Relaxed structures from a DFT study of SiH2Cl adsorbed on Si-terminated tetragonal MoSi2(112) precovered with 3.6 (Cp) per nm²

They can include metastable forms and reference structures, such as a clean host or a free molecule. Learned potentials proposed many of the starting structures, and made any amorphous part.

A slab (C30ClH32Mo32Si81), relaxed in rev-vdW-DF2 with the first 64 atoms held:
176
Lattice="12.8556 0 0 -0.0108 12.8556 0 0 0 27.5" pbc="T T F"
Si 0.033 0.033 6
Si 6.461 0.033 6
Si 3.244 3.247 6
Si 9.672 3.247 6
Si 0.028 6.461 6
Si 6.456 6.461 6
Si 3.239 9.675 6
Si 9.667 9.675 6
Si 4.03 0.817 6.673
Si 10.458 0.817 6.673
Si 0.814 4.031 6.673
Si 7.242 4.031 6.673
Si 4.025 7.245 6.673
Si 10.453 7.245 6.673
Si 0.808 10.459 6.673
Si 7.236 10.459 6.673
Mo 1.63 1.631 7.321
Mo 8.058 1.631 7.321
Mo 4.841 4.845 7.321
Mo 11.269 4.845 7.321
Mo 1.624 8.059 7.321
Mo 8.052 8.059 7.321
Mo 4.836 11.273 7.321
Mo 11.263 11.273 7.321
Si 5.657 2.445 7.968
Si 12.085 2.445 7.968
Si 2.44 5.659 7.968
Si 8.868 5.659 7.968
Si 5.652 8.873 7.968
Si 12.079 8.873 7.968
Si 2.435 12.087 7.968
Si 8.863 12.087 7.968
Si 0.015 0.015 8.641
Si 6.443 0.015 8.641
Si 3.226 3.229 8.641
Si 9.654 3.229 8.641
Si 0.01 6.443 8.641
Si 6.438 6.443 8.641
Si 3.221 9.657 8.641
Si 9.649 9.657 8.641
Mo 4.042 0.829 9.289
Mo 10.47 0.829 9.289
Mo 0.826 4.043 9.289
Mo 7.253 4.043 9.289
Mo 4.037 7.257 9.289
Mo 10.465 7.257 9.289
Mo 0.82 10.471 9.289
Mo 7.248 10.471 9.289
Si 1.642 1.643 9.937
Si 8.069 1.643 9.937
Si 4.853 4.857 9.937
Si 11.281 4.857 9.937
Si 1.636 8.071 9.937
Si 8.064 8.071 9.937
Si 4.847 11.285 9.937
Si 11.275 11.285 9.937
Si 5.639 2.427 10.609
Si 12.066 2.427 10.609
Si 2.422 5.641 10.609
Si 8.85 5.641 10.609
Si 5.633 8.855 10.609
Si 12.061 8.855 10.609
Si 2.417 12.069 10.609
Si 8.845 12.069 10.609
Mo 6.445 0.013 11.246
Mo 3.227 3.23 11.244
Mo 6.437 6.438 11.246
Mo 0.018 0.012 11.254
Mo 9.648 3.229 11.256
Mo 0.008 6.442 11.268
Mo 3.217 9.661 11.254
Mo 9.653 9.653 11.253
Si 4.023 0.811 11.841
Si 10.452 0.815 11.865
Si 0.809 4.03 11.868
Si 7.23 4.028 11.869
Si 4.022 7.233 11.867
Si 10.448 7.243 11.876
Si 0.812 10.455 11.891
Si 7.233 10.454 11.861
Si 1.626 1.643 12.741
Si 4.856 11.262 12.748
Si 11.26 11.275 12.732
Si 8.06 1.631 12.765
Si 11.269 4.841 12.756
Si 4.854 4.854 12.78
Si 1.623 8.055 12.758
Si 8.064 8.064 12.769
Mo 5.62 2.399 13.14
Mo 12.049 2.417 13.129
Mo 2.412 5.633 13.137
Mo 8.838 5.63 13.138
Mo 5.63 8.84 13.118
Mo 8.843 12.055 13.125
Mo 12.054 8.851 13.155
Mo 2.406 12.058 13.157
Si 0.015 0.039 13.841
Si 3.251 3.262 13.838
Si 9.673 3.252 13.847
Si 6.47 6.471 13.829
Si 3.246 9.671 13.839
Si 9.694 9.681 13.844
Si 0.048 6.448 13.875
Si 6.498 12.847 13.851
Si 4.038 0.737 14.293
Si 7.291 10.334 14.449
Si 10.393 0.809 14.469
Si 0.841 3.912 14.464
Si 7.208 3.959 14.482
Si 10.479 7.141 14.468
Si 4.006 7.228 14.47
Si 0.72 10.466 14.517
H 1.103 1.412 16.159
H 5.728 4.425 16.256
C 10.161 0.771 16.396
C 0.892 3.657 16.404
C 6.728 3.957 16.381
H 3.825 5.877 16.401
C 4.042 6.963 16.391
C 10.325 7.229 16.406
C 7.098 10.193 16.378
H 4.948 10.958 16.378
H 9.112 0.43 16.456
H 6.045 1.78 16.518
C 1.53 2.33 16.55
H 9.267 7.536 16.516
H 6.877 9.116 16.479
H 12.677 3.708 16.652
H 10.105 4.977 16.669
H 2.987 10.598 16.732
Si 1.578 11.066 16.654
H 6.267 6.876 16.848
C 5.959 11.064 16.767
H 11.195 11.636 16.805
H 1.563 12.542 16.791
H 9.812 2.961 16.886
C 10.639 5.88 16.95
H 1.943 7.752 16.856
H 11.358 9.199 16.914
C 6.604 2.593 16.977
C 11.11 12.694 17.047
C 10.389 2.063 17.085
C 1.797 4.577 17.113
C 5.297 7.288 17.111
C 3 7.737 17.122
C 11.296 8.126 17.076
C 2.714 2.479 17.219
H 1.606 5.637 17.243
H 7.889 5.727 17.244
H 9.226 10.241 17.194
C 8.229 10.677 17.201
C 7.575 4.693 17.355
H 3.42 1.683 17.459
C 2.88 3.874 17.569
C 6.398 11.969 17.689
C 11.68 5.991 17.819
C 12.091 7.379 17.895
C 11.824 0.526 17.992
C 11.364 1.901 18.021
C 7.803 11.725 17.963
H 3.729 4.282 18.12
C 5.017 8.127 18.144
C 7.291 2.564 18.15
C 3.595 8.406 18.15
H 5.793 12.745 18.158
C 7.895 3.865 18.384
H 12.145 5.178 18.374
Cl 0.681 10.399 18.438
H 0.05 7.754 18.51
H 12.6 0.116 18.636
H 11.745 2.666 18.698
H 8.419 12.293 18.66
H 7.395 1.707 18.814
H 5.737 8.542 18.851
H 3.092 9.059 18.861
H 8.522 4.12 19.238

A slab (C30ClH32Mo32Si81), relaxed in rev-vdW-DF2 with the first 64 atoms held:
176
Lattice="12.8556 0 0 -0.0108 12.8556 0 0 0 27.5" pbc="T T F"
Si 0.033 0.033 6
Si 6.461 0.033 6
Si 3.244 3.247 6
Si 9.672 3.247 6
Si 0.028 6.461 6
Si 6.456 6.461 6
Si 3.239 9.675 6
Si 9.667 9.675 6
Si 4.03 0.817 6.673
Si 10.458 0.817 6.673
Si 0.814 4.031 6.673
Si 7.242 4.031 6.673
Si 4.025 7.245 6.673
Si 10.453 7.245 6.673
Si 0.808 10.459 6.673
Si 7.236 10.459 6.673
Mo 1.63 1.631 7.321
Mo 8.058 1.631 7.321
Mo 4.841 4.845 7.321
Mo 11.269 4.845 7.321
Mo 1.624 8.059 7.321
Mo 8.052 8.059 7.321
Mo 4.836 11.273 7.321
Mo 11.263 11.273 7.321
Si 5.657 2.445 7.968
Si 12.085 2.445 7.968
Si 2.44 5.659 7.968
Si 8.868 5.659 7.968
Si 5.652 8.873 7.968
Si 12.079 8.873 7.968
Si 2.435 12.087 7.968
Si 8.863 12.087 7.968
Si 0.015 0.015 8.641
Si 6.443 0.015 8.641
Si 3.226 3.229 8.641
Si 9.654 3.229 8.641
Si 0.01 6.443 8.641
Si 6.438 6.443 8.641
Si 3.221 9.657 8.641
Si 9.649 9.657 8.641
Mo 4.042 0.829 9.289
Mo 10.47 0.829 9.289
Mo 0.826 4.043 9.289
Mo 7.253 4.043 9.289
Mo 4.037 7.257 9.289
Mo 10.465 7.257 9.289
Mo 0.82 10.471 9.289
Mo 7.248 10.471 9.289
Si 1.642 1.643 9.937
Si 8.069 1.643 9.937
Si 4.853 4.857 9.937
Si 11.281 4.857 9.937
Si 1.636 8.071 9.937
Si 8.064 8.071 9.937
Si 4.847 11.285 9.937
Si 11.275 11.285 9.937
Si 5.639 2.427 10.609
Si 12.066 2.427 10.609
Si 2.422 5.641 10.609
Si 8.85 5.641 10.609
Si 5.633 8.855 10.609
Si 12.061 8.855 10.609
Si 2.417 12.069 10.609
Si 8.845 12.069 10.609
Mo 9.655 3.231 11.242
Mo 6.439 6.443 11.247
Mo 0.01 0.014 11.259
Mo 6.441 0.019 11.256
Mo 3.233 3.226 11.257
Mo 0.007 6.439 11.251
Mo 3.218 9.652 11.263
Mo 9.647 9.651 11.255
Si 7.238 4.021 11.845
Si 4.02 0.822 11.875
Si 10.453 0.811 11.864
Si 0.812 4.019 11.866
Si 4.022 7.242 11.868
Si 10.437 7.251 11.869
Si 7.231 10.45 11.867
Si 0.802 10.458 11.882
Si 11.281 4.838 12.737
Si 4.837 4.862 12.745
Si 1.627 8.057 12.736
Si 1.641 1.631 12.79
Si 8.077 1.634 12.753
Si 8.07 8.06 12.779
Si 4.843 11.263 12.756
Si 11.264 11.274 12.753
Mo 12.056 2.415 13.128
Mo 2.409 5.632 13.126
Mo 8.835 5.611 13.143
Mo 5.625 8.842 13.129
Mo 12.051 8.837 13.137
Mo 2.416 12.06 13.129
Mo 8.833 12.06 13.126
Mo 5.624 2.415 13.166
Si 6.499 0.006 13.84
Si 9.701 3.24 13.845
Si 0.079 6.454 13.836
Si 6.445 6.489 13.848
Si 0.043 0.043 13.854
Si 3.253 3.245 13.854
Si 3.243 9.68 13.866
Si 9.71 9.679 13.86
Si 7.189 4.019 14.297
Si 10.59 6.993 14.447
Si 4.147 0.602 14.487
Si 10.392 0.816 14.461
Si 0.811 3.956 14.469
Si 3.989 7.219 14.469
Si 7.297 10.316 14.465
Si 0.775 10.417 14.463
H 7.946 1.563 16.197
H 4.436 4.723 16.163
H 9.442 7.855 16.243
C 10.306 7.159 16.334
C 4.013 0.768 16.41
C 10.083 0.752 16.385
H 3.019 1.255 16.446
H 12.255 3.897 16.412
C 0.502 3.971 16.389
C 3.862 6.923 16.387
C 7.037 10.302 16.39
H 5.936 10.358 16.442
H 2.769 6.799 16.481
H 9.85 12.536 16.518
H 7.319 8.058 16.641
C 8.93 1.655 16.656
H 1.034 1.775 16.656
C 4.619 5.671 16.666
Si 0.5 10.978 16.737
H 5.284 2.617 16.82
H 9.139 5.257 16.784
H 11.867 8.71 16.868
C 7.622 9.057 16.946
H 3.393 11.475 16.909
C 1.209 2.802 16.971
H 0.705 6.151 16.99
H 7.512 12.437 16.98
C 5.038 1.594 17.1
C 1.04 5.127 17.14
C 9.908 5.955 17.108
H 11.897 11.002 17.079
C 7.727 11.384 17.121
H 1.083 12.314 17.067
C 11.364 7.791 17.15
C 4.02 12.33 17.15
C 11.152 1.261 17.269
C 4.419 7.907 17.345
H 12.133 0.806 17.366
H 4.074 8.934 17.433
C 9.314 2.588 17.576
C 5.521 5.919 17.66
C 2.071 3.242 17.935
C 8.549 9.391 17.892
C 10.691 2.343 17.958
H 8.684 3.383 17.976
C 1.956 4.682 18.047
C 8.62 10.834 17.995
C 5.571 0.869 18.122
H 6.227 5.2 18.079
C 5.379 7.296 18.096
Cl 1.404 9.637 18.071
C 4.933 12.412 18.155
C 10.641 5.92 18.256
C 11.545 7.059 18.282
H 2.749 2.622 18.521
H 9.155 8.694 18.47
H 11.264 2.928 18.676
H 2.533 5.302 18.733
H 9.283 11.382 18.665
H 6.352 1.203 18.806
H 5.97 7.761 18.883
H 5.179 11.623 18.865
H 10.571 5.169 19.042
H 12.257 7.276 19.078

A slab (C30ClH32Mo32Si81), relaxed in rev-vdW-DF2 with the first 64 atoms held:
176
Lattice="12.8556 0 0 -0.0108 12.8556 0 0 0 27.5" pbc="T T F"
Si 0.033 0.033 6
Si 6.461 0.033 6
Si 3.244 3.247 6
Si 9.672 3.247 6
Si 0.028 6.461 6
Si 6.456 6.461 6
Si 3.239 9.675 6
Si 9.667 9.675 6
Si 4.03 0.817 6.673
Si 10.458 0.817 6.673
Si 0.814 4.031 6.673
Si 7.242 4.031 6.673
Si 4.025 7.245 6.673
Si 10.453 7.245 6.673
Si 0.808 10.459 6.673
Si 7.236 10.459 6.673
Mo 1.63 1.631 7.321
Mo 8.058 1.631 7.321
Mo 4.841 4.845 7.321
Mo 11.269 4.845 7.321
Mo 1.624 8.059 7.321
Mo 8.052 8.059 7.321
Mo 4.836 11.273 7.321
Mo 11.263 11.273 7.321
Si 5.657 2.445 7.968
Si 12.085 2.445 7.968
Si 2.44 5.659 7.968
Si 8.868 5.659 7.968
Si 5.652 8.873 7.968
Si 12.079 8.873 7.968
Si 2.435 12.087 7.968
Si 8.863 12.087 7.968
Si 0.015 0.015 8.641
Si 6.443 0.015 8.641
Si 3.226 3.229 8.641
Si 9.654 3.229 8.641
Si 0.01 6.443 8.641
Si 6.438 6.443 8.641
Si 3.221 9.657 8.641
Si 9.649 9.657 8.641
Mo 4.042 0.829 9.289
Mo 10.47 0.829 9.289
Mo 0.826 4.043 9.289
Mo 7.253 4.043 9.289
Mo 4.037 7.257 9.289
Mo 10.465 7.257 9.289
Mo 0.82 10.471 9.289
Mo 7.248 10.471 9.289
Si 1.642 1.643 9.937
Si 8.069 1.643 9.937
Si 4.853 4.857 9.937
Si 11.281 4.857 9.937
Si 1.636 8.071 9.937
Si 8.064 8.071 9.937
Si 4.847 11.285 9.937
Si 11.275 11.285 9.937
Si 5.639 2.427 10.609
Si 12.066 2.427 10.609
Si 2.422 5.641 10.609
Si 8.85 5.641 10.609
Si 5.633 8.855 10.609
Si 12.061 8.855 10.609
Si 2.417 12.069 10.609
Si 8.845 12.069 10.609
Mo 6.442 0.016 11.238
Mo 3.226 3.23 11.242
Mo 6.439 6.439 11.247
Mo 0.017 0.011 11.254
Mo 9.649 3.229 11.257
Mo 0.008 6.442 11.265
Mo 3.217 9.658 11.251
Mo 9.652 9.654 11.262
Si 4.025 0.81 11.841
Si 10.448 0.813 11.865
Si 0.807 4.03 11.866
Si 7.232 4.029 11.869
Si 4.023 7.234 11.865
Si 10.444 7.25 11.882
Si 7.241 10.444 11.866
Si 0.809 10.457 11.891
Si 1.622 1.645 12.739
Si 1.623 8.055 12.746
Si 4.851 11.265 12.734
Si 11.256 11.27 12.75
Si 8.067 1.635 12.76
Si 11.269 4.844 12.757
Si 4.854 4.857 12.773
Si 8.066 8.071 12.796
Mo 5.617 2.404 13.139
Mo 12.048 2.417 13.13
Mo 2.413 5.632 13.134
Mo 8.84 5.628 13.14
Mo 5.624 8.844 13.12
Mo 8.832 12.059 13.123
Mo 12.059 8.849 13.158
Mo 2.408 12.058 13.155
Si 0.021 0.027 13.84
Si 6.48 0.036 13.816
Si 3.243 3.272 13.834
Si 6.474 6.475 13.828
Si 3.249 9.663 13.835
Si 9.678 3.248 13.852
Si 0.058 6.448 13.87
Si 9.669 9.698 13.877
Si 3.97 0.798 14.297
Si 10.412 0.783 14.462
Si 0.828 3.919 14.464
Si 7.221 3.952 14.48
Si 10.508 7.121 14.473
Si 4.022 7.203 14.466
Si 0.806 10.394 14.524
Si 7.083 10.529 14.468
H 1.035 1.406 16.171
H 5.763 4.486 16.26
H 9.106 0.413 16.431
C 10.164 0.727 16.384
C 0.879 3.657 16.401
C 6.733 3.961 16.38
H 3.791 5.853 16.39
C 4.031 6.933 16.385
C 10.45 7.153 16.41
H 5.725 10.128 16.432
C 6.776 10.463 16.403
H 5.904 1.843 16.494
C 1.486 2.317 16.554
H 9.401 7.458 16.571
H 7.786 8.448 16.599
Si 1.67 11.062 16.643
H 12.667 3.734 16.652
H 10.215 4.907 16.707
H 3.115 10.692 16.713
H 1.945 7.762 16.84
H 11.128 11.551 16.764
H 1.564 12.536 16.77
H 9.88 2.917 16.904
H 6.252 6.799 16.852
H 11.478 9.128 16.898
C 7.761 9.485 16.922
C 6.535 2.599 16.956
C 10.751 5.811 16.98
H 6.502 12.628 17.047
C 11.084 12.61 17.018
C 10.429 2 17.093
C 1.804 4.559 17.108
C 5.289 7.23 17.109
C 3.002 7.731 17.108
C 11.418 8.057 17.077
C 2.671 2.44 17.227
H 1.636 5.624 17.235
C 7.062 11.702 17.158
H 7.993 5.652 17.262
C 7.63 4.631 17.356
H 3.352 1.627 17.481
C 2.869 3.833 17.57
C 8.566 10.105 17.834
C 11.762 5.937 17.88
C 12.184 7.325 17.934
C 11.818 0.407 17.975
C 11.401 1.794 18.024
C 8.119 11.476 17.991
C 7.24 2.502 18.115
H 3.727 4.225 18.119
C 5.024 8.079 18.138
C 3.607 8.387 18.138
C 7.921 3.764 18.362
H 9.406 9.655 18.363
Cl 0.794 10.365 18.428
H 12.202 5.136 18.473
H 0.127 7.708 18.566
H 12.569 12.821 18.613
H 11.812 2.539 18.706
H 8.582 12.201 18.66
H 7.296 1.628 18.763
H 5.752 8.479 18.844
H 3.116 9.047 18.849
H 8.574 3.966 19.211

A slab (C30H30Mo32Si80), relaxed in rev-vdW-DF2 with the first 64 atoms held:
172
Lattice="12.8556 0 0 -0.0108 12.8556 0 0 0 27.5" pbc="T T F"
Si 0.033 0.033 6
Si 6.461 0.033 6
Si 3.244 3.247 6
Si 9.672 3.247 6
Si 0.028 6.461 6
Si 6.456 6.461 6
Si 3.239 9.675 6
Si 9.667 9.675 6
Si 4.03 0.817 6.673
Si 10.458 0.817 6.673
Si 0.814 4.031 6.673
Si 7.242 4.031 6.673
Si 4.025 7.245 6.673
Si 10.453 7.245 6.673
Si 0.808 10.459 6.673
Si 7.236 10.459 6.673
Mo 1.63 1.631 7.321
Mo 8.058 1.631 7.321
Mo 4.841 4.845 7.321
Mo 11.269 4.845 7.321
Mo 1.624 8.059 7.321
Mo 8.052 8.059 7.321
Mo 4.836 11.273 7.321
Mo 11.263 11.273 7.321
Si 5.657 2.445 7.968
Si 12.085 2.445 7.968
Si 2.44 5.659 7.968
Si 8.868 5.659 7.968
Si 5.652 8.873 7.968
Si 12.079 8.873 7.968
Si 2.435 12.087 7.968
Si 8.863 12.087 7.968
Si 0.015 0.015 8.641
Si 6.443 0.015 8.641
Si 3.226 3.229 8.641
Si 9.654 3.229 8.641
Si 0.01 6.443 8.641
Si 6.438 6.443 8.641
Si 3.221 9.657 8.641
Si 9.649 9.657 8.641
Mo 4.042 0.829 9.289
Mo 10.47 0.829 9.289
Mo 0.826 4.043 9.289
Mo 7.253 4.043 9.289
Mo 4.037 7.257 9.289
Mo 10.465 7.257 9.289
Mo 0.82 10.471 9.289
Mo 7.248 10.471 9.289
Si 1.642 1.643 9.937
Si 8.069 1.643 9.937
Si 4.853 4.857 9.937
Si 11.281 4.857 9.937
Si 1.636 8.071 9.937
Si 8.064 8.071 9.937
Si 4.847 11.285 9.937
Si 11.275 11.285 9.937
Si 5.639 2.427 10.609
Si 12.066 2.427 10.609
Si 2.422 5.641 10.609
Si 8.85 5.641 10.609
Si 5.633 8.855 10.609
Si 12.061 8.855 10.609
Si 2.417 12.069 10.609
Si 8.845 12.069 10.609
Mo 6.444 0.015 11.243
Mo 3.229 3.228 11.24
Mo 0.024 0.015 11.251
Mo 9.649 3.228 11.265
Mo 0.009 6.446 11.269
Mo 6.435 6.441 11.253
Mo 3.219 9.667 11.251
Mo 9.657 9.654 11.257
Si 4.023 0.812 11.835
Si 0.809 10.451 11.843
Si 10.456 0.812 11.864
Si 0.805 4.03 11.867
Si 7.239 4.028 11.864
Si 4.017 7.238 11.861
Si 10.448 7.242 11.871
Si 7.23 10.454 11.859
Si 1.631 1.641 12.736
Si 4.856 11.266 12.748
Si 8.056 1.634 12.758
Si 11.267 4.836 12.764
Si 4.852 4.854 12.757
Si 1.637 8.053 12.772
Si 8.06 8.061 12.763
Si 11.258 11.294 12.757
Mo 5.619 2.404 13.141
Mo 12.054 2.416 13.132
Mo 2.417 5.624 13.136
Mo 8.839 5.633 13.142
Mo 5.625 8.842 13.121
Mo 8.834 12.061 13.125
Mo 12.046 8.842 13.174
Mo 2.396 12.049 13.186
Si 3.26 3.258 13.826
Si 6.46 6.485 13.842
Si 9.669 9.675 13.842
Si 6.497 12.849 13.846
Si 12.844 0.07 13.851
Si 9.66 3.261 13.87
Si 0.048 6.415 13.871
Si 3.264 9.657 13.851
Si 4.065 0.742 14.286
Si 0.712 10.46 14.301
Si 10.353 0.854 14.46
Si 0.894 3.827 14.479
Si 7.133 4.048 14.459
Si 10.486 7.122 14.484
Si 3.992 7.224 14.454
Si 7.272 10.345 14.455
H 1.307 1.289 16.183
H 1.603 7.864 16.226
H 10.959 11.318 16.243
H 5.625 4.382 16.265
H 4.947 11.248 16.327
C 10.271 0.624 16.394
C 0.984 3.537 16.429
C 6.678 4.05 16.363
C 3.765 7.134 16.396
C 10.371 7.257 16.43
C 7.006 10.261 16.388
H 9.188 0.46 16.527
H 6.32 1.804 16.532
H 3.595 6.052 16.506
H 6.67 9.215 16.489
C 1.686 2.236 16.563
H 9.295 7.481 16.553
H 12.774 3.549 16.703
C 2.589 8 16.67
C 5.956 11.254 16.74
C 11.106 12.296 16.698
H 10.323 5.007 16.78
H 11.259 9.317 16.847
C 6.81 2.685 16.941
C 10.802 5.956 17.011
C 1.862 4.496 17.126
H 7.655 5.971 17.102
C 11.281 8.25 17.051
C 10.837 1.7 17.238
C 2.873 2.442 17.211
C 7.513 4.901 17.241
C 4.835 7.688 17.248
C 8.155 10.621 17.25
H 10.428 2.708 17.287
H 1.623 5.548 17.257
H 5.826 7.246 17.344
H 9.096 10.075 17.28
H 3.622 1.681 17.435
C 2.97 8.986 17.539
C 2.983 3.843 17.56
C 12.071 12.662 17.592
C 6.464 12.109 17.676
C 11.852 6.178 17.849
C 11.896 1.203 17.939
C 12.15 7.6 17.874
C 4.354 8.78 17.913
H 2.339 9.8 17.897
C 7.649 2.745 18.012
C 7.823 11.713 17.995
H 0.005 12.019 17.984
H 5.946 0.092 18.131
H 3.823 4.289 18.096
C 8.086 4.119 18.198
H 12.39 5.42 18.417
H 0.097 8.057 18.452
H 12.524 1.757 18.637
H 7.968 1.905 18.628
H 4.913 9.409 18.604
H 8.472 12.211 18.716
H 8.778 4.457 18.97
